DFT results

Calculations on Zn substituting for Tl in PdTl2Br2Cl4 (space group I4/mmm) (1 in 8) with r²SCAN yield a substitution energy E_sub of 1.27 eV.